Computed values

compound, space group, theory, ε_1 at 633 nm, imaginary part of the relative permittivity at 633 nm
Sr₂Ag₃Zn₂, C2/m, r2SCAN meta-GGA, -9.0, 9.9
MoNi₄Pd, F-43m, r2SCAN meta-GGA, -19, 40
ZrRu2Zn, P4/mmm, r2SCAN meta-GGA, 2.8, 9.9
TiCuZnGa, Pmmm, r2SCAN meta-GGA, 1.5, 12
MgTa₂Ir₃, P4/mmm, r2SCAN meta-GGA, 5.0, 21
BaIn₂Ga₂, I4/mmm, r2SCAN meta-GGA, 0.72, 27
YNi₃Si₂, P6₃/mmc, r2SCAN meta-GGA, -2.5, 11
Nb₂RuTe₄, C2/m, r2SCAN meta-GGA, 10, 14